Simulation summary

r²SCAN run on monoclinic Mg5Zn (space group Cm, #8) finished: ε″ (interband, 0.5 eV) = 127, ε″ (interband, 0.75 eV) = 120, ε″ (interband, 1 eV) = 80, ε″ (interband, 1.25 eV) = 51, ε″ (interband, 1.5 eV) = 30, ε″ (interband, 2 eV) = 11
r2SCAN shifted to the HSE06 gap with spin–orbit coupling run on orthorhombic CsBi3S5 (space group Pnma, #62) finished: long-wavelength limit of the optical refractive index n∞ = 3.21, high-frequency dielectric constant = 10.3, real part of the complex refractive index at 589 nm = 4.01, static electronic birefringence = 0.168, birefringence at a wavelength of 589 nm = 0.415, energy at which direct absorption first reaches 1 per micrometre = 1.67 eV
r²SCAN run on tetragonal BaMgIn2Ga (space group I-4m2, #119) finished: ε″ (interband, 0.5 eV) = 38, ε″ (interband, 0.75 eV) = 33, ε″ (interband, 1 eV) = 26, ε″ (interband, 1.25 eV) = 24, ε″ (interband, 1.5 eV) = 26, ε″ (interband, 2 eV) = 28
r²SCAN run on MnPd4Au4 (space group I4/mmm) finished: absorptive part ε2 of the interband dielectric function averaged from 800 to 2500 nm = 21
r2SCAN+rVV10 shifted to the HSE06 gap run on CsSrNbS4 (space group P21/m) finished: long-wavelength limit of the optical refractive index n∞ = 2.17, high-frequency dielectric constant = 4.72, real part of the complex refractive index at 589 nm = 2.30, static electronic birefringence = 0.059, birefringence at a wavelength of 589 nm = 0.075, Abbe number (νd) = 11
r²SCAN run on rhombohedral Sc4Ag2GaAl (space group R-3m, #166) finished: free-carrier plasma frequency = 3.13 eV, root-mean-square Fermi velocity = 3.65 ×10⁵ m/s, bulk resistivity × electron mean free path = 19.1 ×10⁻¹⁶ Ω m²
r²SCAN run on orthorhombic Nb2BeB (space group Amm2, #38) finished: mean Bader basin volume V_Bader of Nb = 14.7 Å³, mean Bader basin volume V_Bader of Be = 5.3 Å³, mean Bader basin volume V_Bader of B = 14.3 Å³
r2SCAN+rVV10 run on monoclinic C12H8F2N2 (space group P21/c, #14) finished: number of 2p electrons per fluorine atom in filled states = 5.2, VBM-referenced center of mass of the occupied F 2p partial DOS = -6.21 eV
r2SCAN+rVV10 run on FrVP2S7 (space group C2) finished: maximum spin moment within an atomic sphere = 1.69 μB
r²SCAN run on Ba3Rh2Sn2 (space group Pbcm) finished: atomic volume = 30.0 Å³/atom
r²SCAN run on monoclinic FeCo (space group C2/m, #12) finished: magnetization = 2.40 T, spin polarisation P(EF) = -46 % [experiment: FeCo (phase not stated): saturation magnetisation 2.4 T (298 K)]
r2SCAN shifted to the HSE06 gap run on monoclinic Li3Pb2NpS6 (space group C2/m, #12) finished: refractive index (589 nm, 3° from c) = 3.00, refractive index at 589 nm for light polarized almost perpendicular to the bc plane = 3.12, RI at 589 nm (along b) = 3.34
HSE run on tetragonal Ag4TiSe4 (space group I-42m, #121) finished: theoretical energy band gap = 1.96 eV
r2SCAN+U run on tetragonal YFe(AsO4)2 (space group I-4m2, #119) finished: average spin moment per Fe atom including induced moments = 5 μB
r²SCAN run on tetragonal BaSrCa2Cu (space group P4/mmm, #123) finished: volume scaling exponent of the magnetic moment = 0.14, bulk modulus = 18.4 GPa
r²SCAN run on orthorhombic ZnGeN2 (space group Pna21, #33) finished: electric field gradient (EFG) Vzz at zinc nuclei = -1.28 ×10²¹ V/m², η of the EFG at Zn = 0.95, magnitude of the Zn quadrupole coupling constant = 3.78 MHz, max. NQR freq. (Zn) = 1.01 MHz, electric field gradient (EFG) Vzz at germanium nuclei = -0.90 ×10²¹ V/m², η of the EFG at Ge = 0.85
r2SCAN+rVV10 run on orthorhombic In3Se (space group Imm2, #44) finished: atomic volume = 26.6 Å³/atom
r2SCAN with spin–orbit coupling run on monoclinic HfGe2O6 (space group C2/c, #15) finished: spin-splitting energy ΔE (VB) = 0.00 meV, valence-band spin-splitting coefficient α = 0.00 eV Å, conduction band spin-splitting energy = 0.00 meV, conduction-band spin-splitting coefficient α = 0.00 eV Å
r2SCAN+rVV10 run on monoclinic La4TcCl5 (space group C2/m, #12) finished: minimum lanthanum–technetium bond distance d_min = 2.57 Å, minimum lanthanum–chlorine bond distance d_min = 2.89 Å
r²SCAN run on tetragonal Nb2CoPd (space group P4/mmm, #123) finished: free-carrier plasma frequency = 5.26 eV, root-mean-square Fermi velocity = 4.80 ×10⁵ m/s, bulk resistivity × electron mean free path = 9.11 ×10⁻¹⁶ Ω m², minimum unscreened plasma frequency = 4.58 eV, ħω_p (max) = 5.57 eV, figure of merit ρλ along the optimal transport axis = 8.19 ×10⁻¹⁶ Ω m²
r2SCAN+U run on tetragonal Mg30NiVO32 (space group P4/mmm, #123) finished: electric field gradient (EFG) Vzz at nickel nuclei = -1.04 ×10²¹ V/m², η of the EFG at Ni = 0.00, magnitude of the Ni quadrupole coupling constant = 4.07 MHz, max. NQR freq. (Ni) = 2.03 MHz, electric field gradient (EFG) Vzz at vanadium nuclei = 0.32 ×10²¹ V/m², η of the EFG at V = 0.00
r²SCAN run on orthorhombic TiTa2C3 (space group Immm, #71) (remark: metallic, and in good metals electrons carry most of the heat) finished: Wiedemann–Franz electronic thermal conductivity at 300 K = 44 W/m-K, B/G = 1.37, longitudinal sound velocity = 7.38 km/s, vt = 4.49 km/s, average acoustic velocity = 4.96 km/s, T_Debye = 668 K, lower limit of lattice thermal conductivity = 1.9 W/m-K
r²SCAN run on tetragonal Zr6CoPd (space group I4/mmm, #139) finished: 4d-projected local density of states at the Fermi level per eV per zirconium atom = 0.80, 3d-projected local density of states at the Fermi level per eV per cobalt atom = 0.34, 4d-projected local density of states at the Fermi level per eV per palladium atom = 0.32
r²SCAN run on tetragonal Pd6GaAs (space group P4/mmm, #123) finished: C_abs/V of a small sphere in water (400–700 nm) = 10 μm²/μm³, C_abs/V of a small sphere in water (700–1350 nm) = 2.7 μm²/μm³
r²SCAN run on orthorhombic Sc4NS3 (space group Cmmm, #65) (remark: metallic, and in good metals electrons carry most of the heat) finished: Wiedemann–Franz electronic thermal conductivity at 300 K = 20 W/m-K, B/G = 1.45, longitudinal sound velocity = 7.83 km/s, vt = 4.70 km/s, average acoustic velocity = 5.20 km/s, T_Debye = 612 K, lower limit of lattice thermal conductivity = 1.5 W/m-K
r2SCAN+rVV10 run on Sb8Se3 (space group R-3m) finished: Bader partial charge averaged over Sb sites = 0.25 e, Bader partial charge averaged over Se sites = -0.68 e
r²SCAN run on tetragonal Ta2Ni9Au (space group P4/mmm, #123) finished: net magnetic moment μ = 0.01 μB per atom
r²SCAN run on monoclinic Na2Lu(CO3)(PO4) (space group P21/m, #11) finished: Bader partial charge averaged over Na sites = 0.90 e, Bader partial charge averaged over Lu sites = 2.26 e, Bader partial charge averaged over C sites = 2.36 e, Bader partial charge averaged over P sites = 3.87 e, Bader partial charge averaged over O sites = -1.47 e
r2SCAN+rVV10 shifted to the HSE06 gap run on monoclinic CsTaI6 (space group C2/c, #15) finished: long-wavelength limit of the optical refractive index n∞ = 2.57, high-frequency dielectric constant = 6.62, real part of the complex refractive index at 589 nm = 3.60, static electronic birefringence = 0.125, birefringence at a wavelength of 589 nm = 0.142, energy at which direct absorption first reaches 1 per micrometre = 1.73 eV
r²SCAN run on hexagonal SrLaNi8B2 (space group P6/mmm, #191) finished: D(EF) = 0.31 per eV per atom
r²SCAN run on cubic Pd2AgSb (space group Fm-3m, #225) finished: B0 = 129 GPa
r²SCAN run on Yb3Ge8 (space group P-1) finished: D(EF) = 0.64 per eV per atom